DFT results

HfF₄ adsorbed on the hydroxylated monoclinic ZrO₂ (1̄11) surface (4.5 bridging OH/nm²) (associative (non-dissociative) adsorption at 0.75 nm⁻²) was studied in ωB97M-V//r2SCAN+rVV10 (remark: not checked against measurements; a bond of the surface opens), where its adsorption energy E_ads (negative = exothermic) equals -3.87 eV.
Within ωB97M-V//r2SCAN+rVV10, Hf(OEt)4 adsorbed on amorphous SiO2 with 4.1 F per nm² (associative (non-dissociative) adsorption at 0.69 nm⁻²) (remark: not checked against measurements; one small patch, and a learned potential made the glass; counts from the monomer, though the vapour can be largely dimers; the surface is metastable, as it has a lower form) is found to have an adsorption energy E_ads (negative = exothermic) of -1.54 eV.
O₂(ads) on clean Pt(111) (associative (non-dissociative) adsorption at 0.94 nm⁻²) was studied in RPBE (remark: the same calculation in r2SCAN+rVV10 missed its lab check), where its adsorption energy E_ads (negative = exothermic) equals -0.11 eV.
AlMe3 adsorbed on Si(111), with one CH3 on each top Si atom (coverage 0.87 per nm², intact) was studied in ωB97M-V//r2SCAN+rVV10 (remark: not checked against measurements; counts from the monomer, though the vapour can be largely dimers), where its adsorption energy E_ads (negative = exothermic) equals -0.51 eV.
Within r2SCAN+rVV10, AlMeCl2 adsorbed on bare Cu(111) (associative (non-dissociative) adsorption at 1.14 nm⁻²) (remark: this method missed its lab check; counts from the monomer, though the vapour can be largely dimers) is found to have an adsorption energy E_ads (negative = exothermic) of -1.54 eV.
Within RPBE-D3//r2SCAN+rVV10, adsorbed ZrCl₄ on a bare β-Si₃N₄ (0001) surface (associative (non-dissociative) adsorption at 0.67 nm⁻²) (remark: not checked against measurements; the surface is metastable, as it has a lower form) is found to have an adsorption energy E_ads (negative = exothermic) of -4.89 eV.
Hf(OMe)4 adsorbed on Ru(0001), with a full layer of H in fcc hollows (associative (non-dissociative) adsorption at 0.99 nm⁻²) was studied in vdW-DF2 (remark: not checked against measurements; counts from the monomer, though the vapour can be largely dimers), where its adsorption energy E_ads (negative = exothermic) equals -0.62 eV.
HF adsorbed on fluorinated bixbyite Y2O3(111), with 3.1 bridging F per nm² (coverage 0.52 per nm², intact) was studied in rev-vdW-DF2//r2SCAN+rVV10 (remark: not checked against measurements; at best metastable, as a reacted form is lower in r2SCAN+rVV10), where its adsorption energy E_ads (negative = exothermic) equals -1.02 eV.